Relaxed structures from a DFT study of Ru(PhEt) adsorbed on Ru(10-15) precovered with 13.3 O per nm²

They can include metastable forms and reference structures, such as a clean host or a free molecule. Learned potentials proposed many of the starting structures, and made any amorphous part.

A slab (C8H10O18Ru81), relaxed in rev-vdW-DF2 with the first 40 atoms held:
117
Lattice="12.5651 0 0 -1.1695 10.7792 0 0 0 25" pbc="T T F"
Ru 6.883 0.747 6
Ru 6.591 3.442 6
Ru 6.299 6.136 6
Ru 6.006 8.831 6
Ru 0.308 0.034 6.134
Ru 0.016 2.728 6.134
Ru -0.276 5.423 6.134
Ru -0.569 8.118 6.134
Ru 4.544 1.856 6.803
Ru 4.252 4.551 6.803
Ru 3.96 7.246 6.803
Ru 3.667 9.941 6.803
Ru 10.535 1.143 6.937
Ru 10.242 3.838 6.937
Ru 9.95 6.533 6.937
Ru 9.657 9.227 6.937
Ru 2.498 0.271 7.607
Ru 2.205 2.966 7.607
Ru 1.913 5.661 7.607
Ru 1.621 8.355 7.607
Ru 8.196 2.252 7.741
Ru 7.903 4.947 7.741
Ru 7.611 7.642 7.741
Ru 7.318 10.337 7.741
Ru 0.159 1.381 8.411
Ru -0.134 4.075 8.411
Ru -0.426 6.77 8.411
Ru -0.718 9.465 8.411
Ru 6.149 0.667 8.544
Ru 5.857 3.362 8.544
Ru 5.564 6.057 8.544
Ru 5.272 8.752 8.544
Ru 10.385 2.49 9.214
Ru 10.092 5.185 9.214
Ru 9.8 7.88 9.214
Ru 9.508 10.574 9.214
Ru 3.81 1.777 9.348
Ru 3.518 4.471 9.348
Ru 3.225 7.166 9.348
Ru 2.933 9.861 9.348
Ru 8.356 0.906 9.991
Ru 8.069 3.602 10.018
Ru 7.773 6.298 9.991
Ru 7.46 8.988 9.972
Ru 1.755 0.167 10.128
Ru 1.457 2.894 10.109
Ru 1.163 5.572 10.107
Ru 0.872 8.296 10.126
Ru 5.955 2.02 10.829
Ru 5.667 4.691 10.83
Ru 5.367 7.391 10.835
Ru 5.077 10.102 10.83
Ru 11.993 1.282 10.947
Ru 11.701 3.996 10.917
Ru 11.107 9.384 10.943
Ru 11.411 6.712 10.952
Ru 3.996 0.443 11.641
Ru 3.11 8.521 11.638
Ru 3.72 3.135 11.665
Ru 3.423 5.808 11.657
Ru 9.719 2.41 11.796
Ru 9.425 5.119 11.797
Ru 9.083 7.807 11.78
Ru 8.79 10.488 11.777
Ru 1.557 1.562 12.368
Ru 1.255 4.23 12.372
Ru 0.995 6.895 12.38
Ru 7.553 0.809 12.536
Ru 6.966 6.221 12.537
Ru 6.639 8.899 12.473
Ru 0.654 9.612 12.52
Ru 7.33 3.521 12.622
O 9.411 0.988 13.193
O 9.216 3.726 13.208
O 8.82 6.441 13.197
O 8.419 9.092 13.194
Ru 12.169 0.079 13.279
O 2.849 0.37 13.289
Ru 11.949 2.657 13.285
O 2.515 3.015 13.305
Ru 11.66 5.364 13.286
O 2.249 5.667 13.313
Ru 11.323 7.929 13.281
O 1.993 8.354 13.307
Ru 4.809 7.34 13.403
Ru 4.522 10.026 13.395
Ru 5.297 1.929 13.499
Ru 4.998 4.636 13.513
O 7.163 2.082 14.023
O 6.854 4.893 14.022
O 10.552 9.327 14.523
O 11.74 4.002 14.635
O 11.78 1.323 14.666
O 4.642 3.223 14.745
O 11.216 6.629 14.669
O 5.159 0.45 14.754
O 4.534 6.051 14.759
O 4.636 8.682 14.758
Ru -0.18 9.53 15.148
H 2.228 6.833 15.492
H 2.818 9.239 15.752
H 3.08 0.77 15.921
H 0.752 6.178 16.234
C 1.838 9.398 16.203
C 1.321 10.714 16.3
C 1.59 6.877 16.387
C 1.055 8.267 16.552
C 1.199 0.156 16.859
H 0.775 1.16 16.89
C -0.265 8.498 17.062
H 11.647 7.645 17.255
C -0.748 9.824 17.262
H 2.821 5.444 17.45
C 2.425 6.456 17.606
H 10.786 9.978 17.586
H 3.28 7.132 17.746
H 1.824 6.459 18.528

A slab (C8H10O18Ru81), relaxed in rev-vdW-DF2 with the first 40 atoms held:
117
Lattice="12.5651 0 0 -1.1695 10.7792 0 0 0 25" pbc="T T F"
Ru 6.883 0.747 6
Ru 6.591 3.442 6
Ru 6.299 6.136 6
Ru 6.006 8.831 6
Ru 0.308 0.034 6.134
Ru 0.016 2.728 6.134
Ru -0.276 5.423 6.134
Ru -0.569 8.118 6.134
Ru 4.544 1.856 6.803
Ru 4.252 4.551 6.803
Ru 3.96 7.246 6.803
Ru 3.667 9.941 6.803
Ru 10.535 1.143 6.937
Ru 10.242 3.838 6.937
Ru 9.95 6.533 6.937
Ru 9.657 9.227 6.937
Ru 2.498 0.271 7.607
Ru 2.205 2.966 7.607
Ru 1.913 5.661 7.607
Ru 1.621 8.355 7.607
Ru 8.196 2.252 7.741
Ru 7.903 4.947 7.741
Ru 7.611 7.642 7.741
Ru 7.318 10.337 7.741
Ru 0.159 1.381 8.411
Ru -0.134 4.075 8.411
Ru -0.426 6.77 8.411
Ru -0.718 9.465 8.411
Ru 6.149 0.667 8.544
Ru 5.857 3.362 8.544
Ru 5.564 6.057 8.544
Ru 5.272 8.752 8.544
Ru 10.385 2.49 9.214
Ru 10.092 5.185 9.214
Ru 9.8 7.88 9.214
Ru 9.508 10.574 9.214
Ru 3.81 1.777 9.348
Ru 3.518 4.471 9.348
Ru 3.225 7.166 9.348
Ru 2.933 9.861 9.348
Ru 8.366 0.921 9.997
Ru 8.066 3.601 9.972
Ru 7.781 6.286 9.992
Ru 7.47 8.989 10.004
Ru 1.758 0.16 10.125
Ru 1.456 2.921 10.116
Ru 1.176 5.55 10.115
Ru 0.879 8.309 10.124
Ru 5.97 2.017 10.827
Ru 5.688 4.697 10.824
Ru 5.354 7.416 10.846
Ru 5.075 10.077 10.837
Ru 11.696 3.989 10.906
Ru 11.413 6.688 10.933
Ru 11.106 9.392 10.903
Ru 11.988 1.305 10.964
Ru 3.689 3.14 11.646
Ru 3.393 5.828 11.644
Ru 3.976 0.401 11.651
Ru 3.123 8.525 11.661
Ru 9.699 2.425 11.795
Ru 9.396 5.113 11.79
Ru 9.13 7.783 11.771
Ru 8.84 10.527 11.78
Ru 1.61 1.55 12.356
Ru 1.004 6.918 12.352
Ru 7.573 0.821 12.514
Ru 1.248 4.239 12.511
Ru 6.979 6.214 12.532
Ru 0.631 9.61 12.495
Ru 7.228 3.505 12.573
Ru 6.74 8.902 12.619
Ru 12.189 0.051 13.248
Ru 11.922 2.586 13.246
O 9.115 3.722 13.212
Ru 11.61 5.446 13.22
O 8.825 6.389 13.204
Ru 11.334 7.941 13.212
O 8.662 9.12 13.181
O 2.865 0.317 13.298
O 9.452 1.066 13.284
O 2.604 2.995 13.326
O 2.291 5.751 13.308
O 1.969 8.37 13.285
Ru 5.38 2.025 13.355
Ru 5.117 4.58 13.369
Ru 4.719 7.306 13.496
Ru 4.413 10.042 13.49
O 6.588 7.472 14.042
O 6.275 10.291 14.002
O 0.163 4.124 14.234
O -0.441 9.483 14.232
O 6.379 3.409 14.454
O 5.176 0.756 14.711
O 12.347 1.34 14.735
O 4.622 5.764 14.714
O 11.347 6.677 14.669
O 4.098 8.633 14.729
Ru 10.409 1.236 15.105
H 8.875 8.313 15.557
H 7.416 1.457 15.754
H 8.743 3.539 16.111
C 8.408 1.391 16.205
H 7.232 10.002 16.179
C 8.978 0.11 16.438
C 9.16 2.572 16.393
C 9.03 8.206 16.64
H 9.626 7.296 16.793
H 10.802 9.44 16.848
C 10.496 2.46 16.893
H 11.123 3.347 16.994
C 9.13 10.752 16.961
H 8.047 8.053 17.11
C 11.025 1.176 17.211
C 9.765 9.409 17.225
H 12.075 1.101 17.503
H 9.851 9.302 18.322

A slab (C8H10O18Ru81), relaxed in rev-vdW-DF2 with the first 40 atoms held:
117
Lattice="12.5651 0 0 -1.1695 10.7792 0 0 0 25" pbc="T T F"
Ru 6.883 0.747 6
Ru 6.591 3.442 6
Ru 6.299 6.136 6
Ru 6.006 8.831 6
Ru 0.308 0.034 6.134
Ru 0.016 2.728 6.134
Ru -0.276 5.423 6.134
Ru -0.569 8.118 6.134
Ru 4.544 1.856 6.803
Ru 4.252 4.551 6.803
Ru 3.96 7.246 6.803
Ru 3.667 9.941 6.803
Ru 10.535 1.143 6.937
Ru 10.242 3.838 6.937
Ru 9.95 6.533 6.937
Ru 9.657 9.227 6.937
Ru 2.498 0.271 7.607
Ru 2.205 2.966 7.607
Ru 1.913 5.661 7.607
Ru 1.621 8.355 7.607
Ru 8.196 2.252 7.741
Ru 7.903 4.947 7.741
Ru 7.611 7.642 7.741
Ru 7.318 10.337 7.741
Ru 0.159 1.381 8.411
Ru -0.134 4.075 8.411
Ru -0.426 6.77 8.411
Ru -0.718 9.465 8.411
Ru 6.149 0.667 8.544
Ru 5.857 3.362 8.544
Ru 5.564 6.057 8.544
Ru 5.272 8.752 8.544
Ru 10.385 2.49 9.214
Ru 10.092 5.185 9.214
Ru 9.8 7.88 9.214
Ru 9.508 10.574 9.214
Ru 3.81 1.777 9.348
Ru 3.518 4.471 9.348
Ru 3.225 7.166 9.348
Ru 2.933 9.861 9.348
Ru 8.361 0.901 9.991
Ru 8.064 3.603 10.018
Ru 7.777 6.303 9.991
Ru 7.475 8.989 9.966
Ru 1.748 0.167 10.126
Ru 1.454 2.893 10.111
Ru 1.157 5.573 10.108
Ru 0.863 8.294 10.121
Ru 5.946 2.024 10.84
Ru 5.657 4.687 10.842
Ru 5.383 7.406 10.821
Ru 5.096 10.092 10.817
Ru 11.991 1.282 10.949
Ru 11.698 3.996 10.916
Ru 11.113 9.385 10.946
Ru 11.413 6.71 10.956
Ru 3.972 0.448 11.623
Ru 3.401 5.796 11.635
Ru 3.1 8.522 11.629
Ru 3.718 3.135 11.668
Ru 9.715 2.404 11.792
Ru 9.421 5.124 11.794
Ru 9.077 7.809 11.785
Ru 8.785 10.485 11.783
Ru 1.556 1.562 12.371
Ru 1.253 4.227 12.372
Ru 1.001 6.901 12.387
Ru 7.561 0.825 12.526
Ru 6.975 6.207 12.527
Ru 0.666 9.609 12.523
Ru 7.313 3.521 12.637
Ru 6.61 8.896 12.559
O 9.409 0.991 13.198
O 9.208 3.725 13.198
O 8.818 6.438 13.2
O 8.462 9.097 13.187
Ru 12.18 0.078 13.281
O 2.861 0.372 13.286
Ru 11.945 2.658 13.286
O 2.514 3.015 13.309
Ru 11.661 5.362 13.286
O 2.26 5.665 13.304
Ru 11.331 7.927 13.281
O 2.017 8.357 13.323
Ru 4.79 7.401 13.358
Ru 4.517 9.971 13.352
Ru 5.293 1.914 13.494
Ru 4.988 4.655 13.509
O 7.158 2.075 14.033
O 6.846 4.9 14.034
O 5.742 8.805 14.448
O 10.578 9.327 14.529
O 11.73 4 14.636
O 5.194 0.374 14.715
O 11.784 1.319 14.667
O 4.662 3.227 14.736
O 4.548 6.142 14.717
O 11.22 6.629 14.67
Ru -0.154 9.524 15.153
H 2.216 6.785 15.492
H 2.839 9.195 15.726
H 3.145 0.733 15.9
H 0.724 6.164 16.227
C 1.866 9.363 16.189
C 1.375 10.689 16.288
C 1.577 6.844 16.385
C 1.07 8.245 16.548
C 1.261 0.153 16.853
H 0.853 1.164 16.882
C -0.241 8.501 17.07
H 11.659 7.659 17.271
C -0.703 9.835 17.265
H 2.771 5.383 17.453
C 2.394 6.403 17.609
H 10.836 10.007 17.596
H 3.262 7.06 17.761
H 1.785 6.414 18.526

A slab (C8H10O18Ru81), relaxed in rev-vdW-DF2 with the first 40 atoms held:
117
Lattice="12.5651 0 0 -1.1695 10.7792 0 0 0 25" pbc="T T F"
Ru 6.883 0.747 6
Ru 6.591 3.442 6
Ru 6.299 6.136 6
Ru 6.006 8.831 6
Ru 0.308 0.034 6.134
Ru 0.016 2.728 6.134
Ru -0.276 5.423 6.134
Ru -0.569 8.118 6.134
Ru 4.544 1.856 6.803
Ru 4.252 4.551 6.803
Ru 3.96 7.246 6.803
Ru 3.667 9.941 6.803
Ru 10.535 1.143 6.937
Ru 10.242 3.838 6.937
Ru 9.95 6.533 6.937
Ru 9.657 9.227 6.937
Ru 2.498 0.271 7.607
Ru 2.205 2.966 7.607
Ru 1.913 5.661 7.607
Ru 1.621 8.355 7.607
Ru 8.196 2.252 7.741
Ru 7.903 4.947 7.741
Ru 7.611 7.642 7.741
Ru 7.318 10.337 7.741
Ru 0.159 1.381 8.411
Ru -0.134 4.075 8.411
Ru -0.426 6.77 8.411
Ru -0.718 9.465 8.411
Ru 6.149 0.667 8.544
Ru 5.857 3.362 8.544
Ru 5.564 6.057 8.544
Ru 5.272 8.752 8.544
Ru 10.385 2.49 9.214
Ru 10.092 5.185 9.214
Ru 9.8 7.88 9.214
Ru 9.508 10.574 9.214
Ru 3.81 1.777 9.348
Ru 3.518 4.471 9.348
Ru 3.225 7.166 9.348
Ru 2.933 9.861 9.348
Ru 8.37 0.904 9.993
Ru 8.057 3.601 10.013
Ru 7.782 6.303 9.996
Ru 7.474 8.988 9.961
Ru 1.751 0.154 10.11
Ru 1.465 2.915 10.128
Ru 1.17 5.558 10.122
Ru 0.862 8.306 10.106
Ru 5.945 2.031 10.844
Ru 5.659 4.685 10.843
Ru 5.38 7.404 10.822
Ru 5.1 10.092 10.814
Ru 11.707 3.997 10.908
Ru 11.107 9.385 10.937
Ru 12.002 1.279 10.959
Ru 11.422 6.717 10.965
Ru 3.982 0.44 11.625
Ru 3.393 5.79 11.641
Ru 3.105 8.53 11.63
Ru 3.713 3.136 11.66
Ru 9.722 2.401 11.786
Ru 9.426 5.131 11.787
Ru 9.073 7.812 11.784
Ru 8.78 10.482 11.782
Ru 1.59 1.503 12.353
Ru 1.021 6.96 12.371
Ru 7.56 0.829 12.524
Ru 1.223 4.231 12.477
Ru 6.974 6.205 12.527
Ru 7.342 3.526 12.648
Ru 6.612 8.896 12.557
Ru 0.661 9.611 12.551
O 9.406 0.989 13.194
Ru 11.949 2.552 13.207
O 9.272 3.733 13.205
Ru 11.633 5.467 13.213
O 8.815 6.442 13.197
O 8.46 9.097 13.188
Ru 12.169 0.043 13.3
O 2.891 0.351 13.299
O 2.55 2.971 13.279
O 2.283 5.715 13.292
Ru 11.314 7.964 13.299
O 2.039 8.384 13.334
Ru 4.793 7.4 13.358
Ru 4.524 9.974 13.353
Ru 5.307 1.923 13.491
Ru 5.009 4.656 13.502
O 7.172 2.078 14.037
O 6.867 4.904 14.041
O 0.153 4.108 14.22
O 5.749 8.803 14.447
O 10.557 9.327 14.568
O 5.209 0.38 14.715
O 11.765 1.385 14.671
O 4.679 3.234 14.735
O 4.557 6.139 14.715
O 11.213 6.567 14.677
Ru -0.158 9.528 15.166
H 2.215 6.784 15.507
H 2.837 9.185 15.721
H 3.159 0.729 15.898
H 0.716 6.169 16.225
C 1.868 9.36 16.191
C 1.386 10.69 16.29
C 1.571 6.843 16.396
C 1.071 8.246 16.561
C 1.279 0.163 16.866
H 0.88 1.177 16.899
C -0.235 8.512 17.089
H 11.661 7.675 17.299
C -0.688 9.85 17.284
H 2.745 5.366 17.463
C 2.376 6.388 17.623
H 10.855 10.027 17.621
H 3.249 7.038 17.783
H 1.763 6.401 18.537

A slab (C8H10O18Ru81), relaxed in rev-vdW-DF2 with the first 40 atoms held:
117
Lattice="12.5651 0 0 -1.1695 10.7792 0 0 0 25" pbc="T T F"
Ru 6.883 0.747 6
Ru 6.591 3.442 6
Ru 6.299 6.136 6
Ru 6.006 8.831 6
Ru 0.308 0.034 6.134
Ru 0.016 2.728 6.134
Ru -0.276 5.423 6.134
Ru -0.569 8.118 6.134
Ru 4.544 1.856 6.803
Ru 4.252 4.551 6.803
Ru 3.96 7.246 6.803
Ru 3.667 9.941 6.803
Ru 10.535 1.143 6.937
Ru 10.242 3.838 6.937
Ru 9.95 6.533 6.937
Ru 9.657 9.227 6.937
Ru 2.498 0.271 7.607
Ru 2.205 2.966 7.607
Ru 1.913 5.661 7.607
Ru 1.621 8.355 7.607
Ru 8.196 2.252 7.741
Ru 7.903 4.947 7.741
Ru 7.611 7.642 7.741
Ru 7.318 10.337 7.741
Ru 0.159 1.381 8.411
Ru -0.134 4.075 8.411
Ru -0.426 6.77 8.411
Ru -0.718 9.465 8.411
Ru 6.149 0.667 8.544
Ru 5.857 3.362 8.544
Ru 5.564 6.057 8.544
Ru 5.272 8.752 8.544
Ru 10.385 2.49 9.214
Ru 10.092 5.185 9.214
Ru 9.8 7.88 9.214
Ru 9.508 10.574 9.214
Ru 3.81 1.777 9.348
Ru 3.518 4.471 9.348
Ru 3.225 7.166 9.348
Ru 2.933 9.861 9.348
Ru 8.377 0.912 10.043
Ru 8.058 3.609 10.008
Ru 7.759 6.297 9.99
Ru 7.457 8.977 9.964
Ru 1.767 0.168 10.134
Ru 1.464 2.895 10.108
Ru 1.168 5.567 10.109
Ru 0.874 8.302 10.13
Ru 5.966 2.012 10.839
Ru 5.664 4.69 10.838
Ru 5.078 10.103 10.813
Ru 11.961 1.281 10.944
Ru 11.704 4.003 10.909
Ru 5.376 7.401 10.861
Ru 11.121 9.384 10.931
Ru 11.411 6.71 10.953
Ru 4.001 0.437 11.678
Ru 9.705 2.367 11.741
Ru 3.71 3.132 11.682
Ru 3.417 5.807 11.674
Ru 3.1 8.536 11.67
Ru 8.794 10.529 11.721
Ru 9.424 5.137 11.795
Ru 9.091 7.778 11.759
Ru 1.521 1.566 12.37
Ru 1.242 4.231 12.376
Ru 0.987 6.896 12.377
Ru 6.993 6.243 12.538
Ru 6.683 8.907 12.502
Ru 0.627 9.613 12.518
Ru 7.66 0.826 12.557
Ru 7.34 3.505 12.58
O 8.526 9.135 13.11
O 9.233 3.663 13.161
O 8.835 6.451 13.237
Ru 12.089 0.115 13.27
O 2.804 0.363 13.29
Ru 11.872 2.653 13.272
O 2.485 3.01 13.314
Ru 11.657 5.364 13.293
O 2.228 5.673 13.323
Ru 11.313 7.91 13.284
O 1.952 8.362 13.317
Ru 4.777 7.332 13.407
Ru 5.312 1.934 13.509
Ru 5.013 4.633 13.505
Ru 4.478 10.024 13.456
O 7.21 2.109 13.997
O 6.874 4.883 13.988
O 6.373 10.212 13.989
O 10.51 9.313 14.489
O 11.507 1.302 14.616
O 11.693 3.988 14.631
O 4.975 0.499 14.732
O 4.635 3.243 14.742
O 11.274 6.632 14.693
O 4.292 8.585 14.742
O 4.514 6.009 14.75
Ru -0.249 9.572 15.137
H 2.26 7.012 15.522
H 2.741 9.441 15.817
H 2.879 0.925 15.942
C 1.746 9.555 16.247
C 2.326 0.062 16.316
H 0.823 6.281 16.27
C 1.624 7.023 16.418
C 1.015 8.385 16.576
C 1.009 0.215 16.838
H 0.529 1.194 16.851
C -0.327 8.548 17.06
H 11.627 7.663 17.243
C -0.883 9.845 17.24
H 2.936 5.665 17.48
H 10.637 9.946 17.539
C 2.484 6.654 17.636
H 3.301 7.377 17.77
H 1.887 6.627 18.56

A slab (O18Ru80), relaxed in rev-vdW-DF2 with the first 40 atoms held:
98
Lattice="12.5651 0 0 -1.1695 10.7792 0 0 0 25" pbc="T T F"
Ru 6.883 0.747 6
Ru 6.591 3.442 6
Ru 6.299 6.136 6
Ru 6.006 8.831 6
Ru 0.308 0.034 6.134
Ru 0.016 2.728 6.134
Ru -0.276 5.423 6.134
Ru -0.569 8.118 6.134
Ru 4.544 1.856 6.803
Ru 4.252 4.551 6.803
Ru 3.96 7.246 6.803
Ru 3.667 9.941 6.803
Ru 10.535 1.143 6.937
Ru 10.242 3.838 6.937
Ru 9.95 6.533 6.937
Ru 9.657 9.227 6.937
Ru 2.498 0.271 7.607
Ru 2.205 2.966 7.607
Ru 1.913 5.661 7.607
Ru 1.621 8.355 7.607
Ru 8.196 2.252 7.741
Ru 7.903 4.947 7.741
Ru 7.611 7.642 7.741
Ru 7.318 10.337 7.741
Ru 0.159 1.381 8.411
Ru -0.134 4.075 8.411
Ru -0.426 6.77 8.411
Ru -0.718 9.465 8.411
Ru 6.149 0.667 8.544
Ru 5.857 3.362 8.544
Ru 5.564 6.057 8.544
Ru 5.272 8.752 8.544
Ru 10.385 2.49 9.214
Ru 10.092 5.185 9.214
Ru 9.8 7.88 9.214
Ru 9.508 10.574 9.214
Ru 3.81 1.777 9.348
Ru 3.518 4.471 9.348
Ru 3.225 7.166 9.348
Ru 2.933 9.861 9.348
Ru 8.364 0.92 9.996
Ru 8.061 3.599 9.967
Ru 7.782 6.286 9.996
Ru 7.464 8.989 10.005
Ru 1.756 0.164 10.121
Ru 1.455 2.916 10.113
Ru 1.175 5.546 10.117
Ru 0.88 8.311 10.126
Ru 5.968 2.022 10.829
Ru 5.688 4.696 10.826
Ru 5.077 10.075 10.844
Ru 12.001 1.306 10.946
Ru 11.69 3.995 10.895
Ru 11.406 6.687 10.938
Ru 5.355 7.418 10.851
Ru 11.103 9.385 10.891
Ru 3.973 0.402 11.646
Ru 3.684 3.14 11.648
Ru 3.392 5.828 11.636
Ru 3.124 8.527 11.662
Ru 9.694 2.424 11.796
Ru 9.4 5.1 11.795
Ru 9.131 7.793 11.777
Ru 8.837 10.515 11.779
Ru 0.996 6.919 12.346
Ru 1.601 1.55 12.37
Ru 7.566 0.822 12.527
Ru 1.223 4.22 12.53
Ru 6.98 6.213 12.53
Ru 0.61 9.619 12.504
Ru 7.241 3.511 12.586
Ru 6.755 8.913 12.64
Ru 12.19 0.067 13.233
O 9.409 1.043 13.197
Ru 11.923 2.571 13.234
O 9.14 3.717 13.225
Ru 11.611 5.441 13.234
O 8.827 6.389 13.198
Ru 11.334 7.948 13.225
O 8.685 9.12 13.2
O 2.864 0.321 13.293
O 2.603 2.992 13.331
O 2.285 5.748 13.292
O 1.963 8.371 13.276
Ru 5.387 2.018 13.363
Ru 5.116 4.577 13.368
Ru 4.715 7.304 13.506
Ru 4.429 10.048 13.502
O 6.581 7.467 14.031
O 6.286 10.293 14.032
O -0.439 9.496 14.242
O 0.16 4.111 14.254
O 6.365 3.414 14.443
O 5.147 0.749 14.698
O 11.968 1.306 14.668
O 4.607 5.76 14.705
O 11.38 6.685 14.663
O 4.091 8.629 14.722
